With r2SCAN, we obtain for the rubidium calcium hydride Rb$_{2}$CaH$_{4}$ (space group #139) (-1% biaxial strain in the (110) plane) a lowest optical-branch frequency at the BZ center (negative for an imaginary mode) of 58.63 cm^-1.

Calculations on HgIn intermetallic (space group #187) with CHGNet 0.3.0 (machine-learned potential) yield a lowest optical-branch frequency at the BZ center (negative for an imaginary mode) of 19.66 cm^-1.